DFT results

formula	symmetry	case	method	remark	result
Si(100)-(2×1), with one Cl on each dimer atom	-	C atom (in C4H10Ga; bonded to 2 H, C and Ga; one of 2 alike) of reacted GaEt3 (split into C4H10ClGa (with Cl from the slab, with no bond to the surface) and C2H5 (on Si)), coverage 0.85 per nm²	HSE06 ΔSCF on r2SCAN+rVV10 geometries	not checked against measurements; other products may be lower	core-level C 1s binding-energy shift (relative to C bonded to 2 H, C and Ga in gaseous GaEt3) -0.64 eV
free-standing 2H-MoTe2 monolayer with Mg at the Mo site	-	-	r2SCAN+rVV10	-	most stable charge with Fermi level in mid gap -1 e
gas-phase reaction of Ta((CH3)3CN)(N(CH3)2)3 with NH3 to form the addition product Ta((CH3)3CNH)(N(CH3)2)3(NH2)	-	-	ωB97X-D3(BJ)	-	H-N distance (broken bond, in the product) 2.48 Å; H-N Mayer bond order (broken bond, in the product) 0.00; Ta-N distance (new bond in the product) 2.02 Å; Ta-N Mayer bond order (new bond in the product) 1.21; H-N distance (new bond in the product) 1.01 Å; H-N Mayer bond order (new bond in the product) 0.94
α-quartz silica	P3_221	interstitial F atom neighboring a Zr-on-Si substitution, charge -1, atom: Zr with 4 O at 1.97 to 2.02 Å and 1 F at 2.01 Å, part of the defect	r2SCAN ΔSCF	such values missed their lab check, which had only other elements	core-level Zr 3d binding-energy shift (relative to Zr on Si's site at charge 0) -1.29 eV; initial-state part of the Zr 3d shift (relative to Zr on Si's site at charge 0) -1.29 eV; final-state (screening) part of the Zr 3d shift (relative to Zr on Si's site at charge 0) 0.00 eV
Ti(OiPr)4 adsorbed on amorphous InGaZnO4 with 6.9 OH per nm²	-	coverage 0.43 per nm², intact	r2SCAN+rVV10	partly dissociated, with a bond stretched by over 18%; one small patch, and a learned potential made the glass; the surface is metastable, as it has a lower form; a bond of the surface opens	net Bader charge on the adsorbate -0.06 e; vacuum level shift on adsorption -0.14 eV
N_O defect in a-In-Ga-O (In/Ga = 3/1)	-	on a threefold O site with In neighbors at 2.06, 2.07 and 2.10 Å in the pristine host, Fermi energy at the conduction band edge, with respect to ½N2 and ½O2	r²SCAN	a learned potential made the glass; not checked against measurements, and a related check on crystals missed; one site in one model	formation energy (charge +1) 5.06 eV
otherwise H-passivated 4H-SiC(0001) surface with bilayer-high steps	-	reaction C2H4(g) → C2H4* (addition to dangling bonds; one C atom bonds to each site) at two neighbouring atoms of a step's edge (bare C and bare C), surface supercell of 2.62 nm²	r2SCAN+rVV10	this method missed its lab check on barriers; a spin crossing wasn't calculated; a structure isn't fully relaxed; its electronic state is in doubt	activation barrier (from the adsorbed state) 0.30 eV; transition-state energy (relative to the separated reactants) 0.06 eV; reverse barrier 3.11 eV; overall barrier (largest rise from any state to a later one) 0.30 eV
gas-phase dissociative ionization e⁻ + IrCp(CO)2 → Ir(CO)2 + Cp⁺ + 2 e⁻	-	-	PBE0-D3(BJ)//ωB97X-D3(BJ)	not checked against measurements	thermochemical threshold energy at 0 K 12.37 eV
2L Ga2Se3 (α-In2Se3 type, fourfold sides outward, AbBcA BaCcB)	-	stacking order: bottom → top, anions: uppercase	rev-vdW-DF2 with spin-orbit coupling	not checked against measurements	theoretical band gap 0.68 eV
non-crystalline Al2O3 carrying 7.2 OH per nm² of surface	-	N atom (in C6H19AlN3; bonded to H, 2 C and Al; donating an H bond to O) of reacted Al(NMe2)3 (turned into C6H19AlN3 (with H from the slab, on Al and O)), 0.90 nm⁻² coverage	r2SCAN+rVV10	one small patch, and a learned potential made the glass; the surface is metastable, as it has a lower form; other products may be lower	bond length N-H 1.04 Å; shortest bond length N-C 1.47 Å; longest bond length N-C 1.48 Å; bond length N-Al 1.99 Å; hydrogen-bond length from H to its acceptor (donated to O) 1.70 Å; height above the adsorbate-free surface's top heavy atom 1.5 Å
gas-phase reaction ZnCl(NHEt) → ZnCl(NH2) + C2H4	-	-	PBE0-D3(BJ)	not checked against measurements	activation enthalpy at 298 K (one step) 256.3 kJ/mol; activation entropy at 298 K and 1 bar (one step) -5 J/(mol K)
AlCl3 on hydroxylated bixbyite Y2O3(111) with 3.1 bridging OH per nm²	-	adsorbed as the whole molecule, 0.52 per square nanometre	r2SCAN+rVV10	-	shortest bond from adsorbate Cl to surface Y 2.95 Å; shortest bond from adsorbate Al to surface O 1.73 Å; shortest hydrogen bond (O-H···Cl, from the surface's H to the acceptor) 2.41 Å; largest change in Al-Cl bond length on adsorption 0.152 Å
m-zirconia	-	Ba-on-Zr substitution, best-case growth conditions for incorporation, μ_Ba = -5.63 eV and μ_Zr = -9.04 eV with the elemental standard states as zero	r2SCAN with HSE06 band edges + a polaron self-interaction correction	not converged with the cell's size; not checked against measurements	formation energy with Fermi level at valence band top (charge -1) 6.82 eV
aqueous cleavage of the Si-O bond of Si(CH3)(OH)2-OSiH3 (a cluster model of a low-k organosilicate) by HO2⁻ (keeping its O-O bond)	-	plus 3 explicit H2O, etchant conc. 1 M, proceeding associatively	r2SCAN-D4/SMD//B3LYP-D4	this method missed its lab check	Gibbs energy of the reactant complex relative to the separated reactants (25 °C) -15.7 kJ/mol; Gibbs energy of the first transition state relative to the separated reactants (Si-O forms, 25 °C) 24.7 kJ/mol; Gibbs energy of the intermediate relative to the separated reactants (adduct, 25 °C) 16.7 kJ/mol; Gibbs energy of the second transition state relative to the separated reactants (Si-O breaks, 25 °C) 46.6 kJ/mol; Gibbs energy of the product complex relative to the separated reactants (25 °C) -6.1 kJ/mol
a Si vacancy near the interface of pseudomorphic Si0.5Ge0.5 on Si(001)	-	3.4 Å into the Si from interface 1, at a site bonded to 4 Si	TASK	one site in one model; the same calculation in HSE06 missed its lab check	effective correlation energy U (charge +1) 0.11 eV
free pair of neutral rhodium and lead atoms	-	lowest electronic state found, head-on collision, vs. center-of-mass energy	scalar-relativistic Hartree-Fock	not checked against measurements	distance of closest approach (at 1000 eV) 0.756 Å; distance of closest approach (at 3000 eV) 0.554 Å